DFT results

r2SCAN ΔSCF gives C on Al's site next to Hf on Al's site in alpha-Al2O3 (R-3c) (charge +2, atom: Hf with 6 O at 2.02 to 2.06 Å, part of the defect) (remark: such values missed their lab check, which had only other elements; the frozen core may make Hf's shifts 10 to 20% too large) a core-level Hf 4f binding-energy shift (relative to Hf on Al's site at charge +1) of -0.44 eV, an initial-state part of the Hf 4f shift (relative to Hf on Al's site at charge +1) of -0.48 eV and a final-state (screening) part of the Hf 4f shift (relative to Hf on Al's site at charge +1) of 0.04 eV.
r2SCAN predicts that an O atom (bonded to 1 Ga and 2 Zn; 2.87 Å from the defect) at an O vacancy (charge +2; the missing O was bonded to 2 Ga and 1 Zn; nearest metals Ga at 2.1 Å, Zn at 2.6 Å, Zn at 3.0 Å, Ga at 3.3 Å and Zn at 3.4 Å) in a-GaZnO (Ga:Zn = 1:5) (remark: not checked against measurements; a learned potential made the glass; without the cell's charged background, about 0.2 eV higher per unit of positive charge; with the core hole its sign may differ) has an initial-state O 1s binding-energy shift (relative to its element's mean in the defect-free film) of 0.67 eV and an initial-state O 1s binding-energy shift (relative to the same atom without the defect) of 0.74 eV.
RPBE//r2SCAN+rVV10 gives a neutral S atom on Si's site in adsorbate-free As-terminated Si(001) surface with 2×1 periodicity (2.36 nm² cell) (remark: r2SCAN+rVV10 missed its lab check; may include the trapping of the dopant's carrier) a segregation energy from the ninth atomic layer to the fourth atomic layer (under a dimer row) (negative if favourable) of 0.13 eV and a segregation energy from the ninth atomic layer to the sixth atomic layer (negative if favourable) of 0.00 eV.
PBEsol gives a single In adatom on bare anatase TiO2(101) (remark: the same calculation in r2SCAN+rVV10 missed its lab check on barriers) a hopping diffusion barrier in the easiest direction of 0.436 eV and a hopping diffusion barrier in the second easiest direction of 0.875 eV.